α-cristobalite SiO2(101) with single silanols (one OH per surface Si) at 4.9 per nm², reaction O-ZnCl* + Sb(SiMe3)3 → O-Zn(Sb(SiMe3)2)* + SiMe3Cl (ligand swap with a co-reactant; following O-H* + ZnCl2 → O-ZnCl* + HCl; the grafted Zn is bonded to one O and one OH of the surface), lateral cell area of 1.63 nm² by rev-vdW-DF2//r2SCAN+rVV10 (remark: not checked against measurements; a lower path may exist) => activation barrier (from the adsorbed state) 1.36 eV, transition-state energy (relative to the separated reactants) -0.03 eV, reverse barrier (from the adsorbed products) 1.14 eV